Computed values

formula & system & functional & remark & number of contacts per unit area between film O and electrode Cu atoms [per nm²] & length of the shortest contact between oxygen in the film and copper in the electrode [Å] & mean separation of film O and electrode Cu atoms in contact across the interface [Å] & number of contacts per unit area between film Ti and electrode Cu atoms [per nm²] & length of the shortest contact between titanium in the film and copper in the electrode [Å] & mean separation of film Ti and electrode Cu atoms in contact across the interface [Å] \\
\hline
shorted PbTiO$_{3}$-based FeCAP (P4mm phase, (001) orientation) with Cu(001) electrodes & 17 cation planes, TiO$_{2}$-terminated, fcc Cu strained to the film, abrupt single-domain model, at the interface the polarization points toward & r²SCAN+rVV10 & not checked against measurements; the electrode is strained by up to 8.7% & 13.3 & 2.03 & 2.03 & 33.2 & 2.78 & 2.92 \\